[GGA-PBEsol] Cl5LiPbSn (space group P1, No. 1) (remark: doubtful): hole conductivity effective mass (directional harmonic mean) = 1.255 m_e
[HSE06 hybrid DFT] RbSrSb (space group P4/nmm): hole conductivity effective mass (directional harmonic mean) = 0.994 m_e, Voigt–Reuss–Hill shear modulus = 7.19 GPa, polycrystalline Young's modulus (Hill) = 18.79 GPa, elastic modulus C11 = 31.83 GPa, elastic modulus C12 = 3.06 GPa, elastic modulus C13 = 12.30 GPa
[TM] NaRhSe2 (space group R-3m, No. 166): hole conductivity effective mass (directional harmonic mean) = 1.684 m_e
[GGA-PBEsol] ordered Mg0.4Cd0.2Zn0.4S (space group I-4m2, No. 119): hole conductivity effective mass (directional harmonic mean) = 0.497 m_e, Voigt–Reuss–Hill shear modulus = 22.55 GPa, polycrystalline Young's modulus (Hill) = 60.73 GPa, elastic modulus C11 = 104.9 GPa, elastic modulus C12 = 35.11 GPa
[HSE06 hybrid DFT] Ag3Cl4Li (space group I-42m, No. 121): hole conductivity effective mass (directional harmonic mean) = 1.284 m_e, median optical transition energy E_med = 10.31 eV
[DFT-LDA] ordered WS1.5Te0.5 (space group P2/m, No. 10), two-dimensional structure, 1L (remark: doubtful): hole conductivity effective mass (directional harmonic mean) = 0.501 m_e
[optB88-vdW] Ba6Au3Sb2As (space group Immm) (remark: doubtful): hole conductivity effective mass (directional harmonic mean) = 0.444 m_e
[DFT-LDA] HTe2V (space group R3m, No. 160), two-dimensional structure, 1L: hole conductivity effective mass (directional harmonic mean) = 0.309 m_e
[vdW-DF-C09] Te2Se (space group R3m), sheet, 2 layers: hole conductivity effective mass (directional harmonic mean) = 0.742 m_e
[GGA-PBEsol] Cd3ZnHg2O6 (space group C2/m) (remark: doubtful): hole conductivity effective mass (directional harmonic mean) = 1.056 m_e
[DFT-LDA] CdZn3STe3 (space group Amm2): hole conductivity effective mass (directional harmonic mean) = 0.201 m_e
[TASK] Mg2Pb3SSe3Te (space group Imm2, No. 44): hole conductivity effective mass (directional harmonic mean) = 0.192 m_e
[GGA-PBEsol] Cd2GaLiS4 (space group I-42m, No. 121): hole conductivity effective mass (directional harmonic mean) = 0.460 m_e, Voigt–Reuss–Hill shear modulus = 18.87 GPa, polycrystalline Young's modulus (Hill) = 50.58 GPa, elastic modulus C11 = 68.68 GPa, elastic modulus C12 = 42.67 GPa, elastic modulus C13 = 46.80 GPa
[HSE06 hybrid DFT] Cl6K2S (space group Fm-3m, No. 225): hole conductivity effective mass (directional harmonic mean) = 2.025 m_e
[r2SCAN meta-GGA] GeHgSe (space group Pmn2_1, No. 31) (remark: doubtful: it relaxed to a cell whose proportions differ from the given one's by over 8%): hole conductivity effective mass (directional harmonic mean) = 0.534 m_e, Voigt–Reuss–Hill shear modulus = 4.73 GPa, polycrystalline Young's modulus (Hill) = 13.06 GPa, Poisson's ratio from the Hill-averaged bulk and shear moduli = 0.382, longitudinal wave speed cL in a polycrystal = 1.876 km s⁻¹
[rVV10] HfSSe (space group C2/m, No. 12), two-dimensional structure, 3 monolayers: hole conductivity effective mass (directional harmonic mean) = 0.196 m_e